compound & space group & case & method & calculated HOMO-LUMO energy gap ΔE$_{HL}$ [eV] \\
\hline
Ga$_{6}$AsSb$_{5}$ & #8 & Ga-site Al (Al$_{Ga}$) (site 6 of 6), 1/18 substitution & r2SCAN meta-GGA & 0.049 \\
ordered In$_{0.5}$Ga$_{0.25}$Al$_{0.25}$Sb & P$\bar{4}$m2, #115 & - & DFT (PBEsol) & 0.050 \\
Zn6SSe4Te & P3m1 & neutral Se vacancy (site 3 of 4), 36-atom cell & DFT (PBEsol) & 0.433 \\
Hg$_{2}$Cd$_{4}$SSe$_{5}$ & #156 & Se-site P (P$_{Se}$) (site 5 of 5), 1/15 substitution & DFT-LDA & 0.000 \\